1. wz-CoO(0001) with 5.7 bridging OH nm⁻², as a model of the native oxide on cobalt, (1,3-cyclohexadiene)(p-cymene)ruthenium adsorbed, surface cell area 1.40 nm²: transition-state theory on HSE06-D3(BJ)//r²SCAN+rVV10 (remark: not checked against measurements) activation energy for molecular desorption from the Arrhenius equation at 250 °C 1.12 eV, log10 of the molecular desorption rate constant in s⁻¹ at 150 °C 5.4, log10 of the molecular desorption rate constant in s⁻¹ at 250 °C 7.9, log10 of the molecular desorption rate constant in s⁻¹ at 350 °C 9.7, log10 of the molecular desorption rate constant in s⁻¹ at 450 °C 10.9
2. amorphous Al2O3 with 7.2 OH per nm², carrying the product of O-H* + Ru(acac)2(CO)2 → O-Ru(acac)(CO)2* + Hacac, H2 adsorbed, 2.22 nm² cell: transition-state theory on rev-vdW-DF2//r²SCAN+rVV10 (remark: not checked against measurements; one patch of a glass that a learned potential made; the slab has a lower form) activation energy for molecular desorption from the Arrhenius equation at 250 °C 0.53 eV, log10 of the molecular desorption rate constant in s⁻¹ at 150 °C 9.1, log10 of the molecular desorption rate constant in s⁻¹ at 250 °C 10.3, log10 of the molecular desorption rate constant in s⁻¹ at 350 °C 11.1, log10 of the molecular desorption rate constant in s⁻¹ at 450 °C 11.7
3. amorphous HfO2 with 6.7 OH/nm², bis(cyclopentadienyl)cobalt adsorbed, surface cell area 1.19 nm²: transition-state theory on HSE06-D3(BJ)//r²SCAN+rVV10 (remark: not checked against measurements; one patch of a glass that a learned potential made) activation energy for molecular desorption from the Arrhenius equation at 250 °C 1.15 eV, log10 of the molecular desorption rate constant in s⁻¹ at 150 °C 3.2, log10 of the molecular desorption rate constant in s⁻¹ at 250 °C 5.8, log10 of the molecular desorption rate constant in s⁻¹ at 350 °C 7.6, log10 of the molecular desorption rate constant in s⁻¹ at 450 °C 8.8
4. pristine TiN(100), Mo(CO)6 adsorbed on a full inhibitor layer of (dimethylamino)dimethyl(octyl)silane (bound by SiMe2(nOct)(NMe2) → SiC12H28N* + ½ H2; 1.1 per nm²), less one molecule per cell,, surface cell area 1.78 nm²: transition-state theory on optB88-vdW//r²SCAN+rVV10 (remark: not checked against measurements; its electronic state is in doubt; with estimated vibrations) activation energy for molecular desorption from the Arrhenius equation at 250 °C 1.61 eV, log10 of the molecular desorption rate constant in s⁻¹ at 150 °C -0.3, log10 of the molecular desorption rate constant in s⁻¹ at 250 °C 3.4, log10 of the molecular desorption rate constant in s⁻¹ at 350 °C 5.9
5. α-cristobalite SiO2(101) with a surface NH2 density of 4.9 nm⁻², (cyclopentadienyl)tris(dimethylamido)hafnium adsorbed, surface cell area 1.63 nm²: transition-state theory on rev-vdW-DF2//r²SCAN+rVV10 (remark: not checked against measurements; the slab has a lower form; the surface is metastable, as it has a lower form) activation energy for molecular desorption from the Arrhenius equation at 250 °C 0.65 eV, log10 of the molecular desorption rate constant in s⁻¹ at 150 °C 11.1, log10 of the molecular desorption rate constant in s⁻¹ at 250 °C 12.6
6. clean copper (111) surface, TiI4 adsorbed, surface cell area 0.88 nm²: transition-state theory on rev-vdW-DF2//r²SCAN+rVV10 (remark: this method missed its lab check on desorption) activation energy for molecular desorption from the Arrhenius equation at 250 °C 2.16 eV, log10 of the molecular desorption rate constant in s⁻¹ at 150 °C -8.8, log10 of the molecular desorption rate constant in s⁻¹ at 250 °C -3.8, log10 of the molecular desorption rate constant in s⁻¹ at 350 °C -0.5, log10 of the molecular desorption rate constant in s⁻¹ at 450 °C 1.9
7. bare Ru(0001), RuO4 adsorbed on a full inhibitor layer of benzenethiol (bound by PhSH → C6H5S* + ½ H2; 1.9 per nm²), 1.57 nm² cell: transition-state theory on rev-vdW-DF2//r²SCAN+rVV10 (remark: not checked against measurements; with estimated vibrations) activation energy for molecular desorption from the Arrhenius equation at 250 °C 1.67 eV, log10 of the molecular desorption rate constant in s⁻¹ at 150 °C -2.2, log10 of the molecular desorption rate constant in s⁻¹ at 250 °C 1.6, log10 of the molecular desorption rate constant in s⁻¹ at 350 °C 4.2
8. pristine NiAl(110), MoCl5 adsorbed on a full inhibitor layer of butanethiol (bound by BuSH → C4H9S* + ½ H2; 6.5 per nm²), less one molecule per cell,, surface cell area 0.92 nm²: transition-state theory on optB88-vdW//r²SCAN+rVV10 (remark: not checked against measurements; each molecule is taken to wait as the bound ion; the adsorbed precursor is ionized, so this holds only at about one per cell; the reference layer relaxed to a lower form; with estimated vibrations) activation energy for molecular desorption from the Arrhenius equation at 400 °C 1.46 eV, log10 of the molecular desorption rate constant in s⁻¹ at 250 °C 2.7, log10 of the molecular desorption rate constant in s⁻¹ at 400 °C 5.9, log10 of the molecular desorption rate constant in s⁻¹ at 550 °C 7.9